methylated amorphous SiO2 (a model of SiOCH), with 2.8 Si-CH3 and 1.4 OH per nm², reaction ethanedithiol → C2H5S2* + H* (by S-H scission, opening one of the surface's Si-O bonds; ethanedithiol = 1,2-ethanedithiol), 1.45 nm² cell; r2SCAN+rVV10 (remark: this method missed its lab check on barriers; one patch of a glass that a learned potential made; the slab may have a lower form); ΔE‡ (from the adsorbed state): 1.45 eV; transition-state energy relative to the separated reactants: 0.65 eV
Si(100)(2×1)-H, one H atop each dimer atom, etch step (*Si)2(*SiH)SiH + Cl2(g) → (*Si)2SiHCl + *SiHCl (Cl2 breaking the Si-Si dimer bond), cell area 1.18 nm²; HSE06-D3(BJ)//r2SCAN+rVV10 with a ωB97M-V cluster correction (remark: r2SCAN+rVV10 missed its lab check on barriers; a lower path may exist); ΔE‡ relative to the adsorbed state: 0.84 eV; transition-state energy relative to the separated reactants: 0.63 eV; reverse activation barrier, Ea,rev: 4.23 eV; effective activation energy Ea,eff (largest uphill climb from any state to a later one): 0.84 eV
otherwise H-covered Si(001)-2×1 with rebonded SB steps, reaction Ge2H6(g) → GeH3* + GeH3* (dissociative adsorption) at two neighbouring rebonded atoms at a step's foot (bare Ge and bare Ge), 4.73 nm² cell; RPBE//r2SCAN+rVV10 (remark: r2SCAN+rVV10 missed its lab check on barriers); transition-state energy relative to the adsorbed state: 0.67 eV; transition-state energy relative to the separated reactants: 0.69 eV; barrier for the reverse reaction: 2.30 eV
β-Si3N4(0001) slab capped with 6.0 NH2/nm² and 6.0 NH/nm², etch step (*N)2(*NH)Si(OCH3) + HF(g) + H2O(g) → (*N)2SiF(OCH3)···*NH2 + H2O(g) (HF adding across the Si-N back bond (to *NH), with H2O as the proton's relay), in-plane cell area of 1.50 nm²; HSE06-D3(BJ)//r2SCAN+rVV10 with a CCSD(T) cluster correction (remark: r2SCAN+rVV10 missed its lab check on barriers); intrinsic activation barrier (referenced to the adsorbed reactants): 1.26 eV; transition-state energy relative to the separated reactants: 0.12 eV; reverse barrier from an intermediate: 0.50 eV; overall activation energy (maximum energy rise from any state to any later state, desorption included): 1.52 eV
amorphous Al2O3 with 7.2 OH/nm², reaction O-H* + MoO2Br2 → O-MoO2Br* + HBr, supercell area of 1.11 nm²; ωB97M-V//r2SCAN+rVV10 (remark: r2SCAN+rVV10 missed its lab check on barriers; includes a surface proton's move; one patch of a glass that a learned potential made; other bonds change too; the slab has a lower form); ΔE‡ (from the adsorbed state): 0.87 eV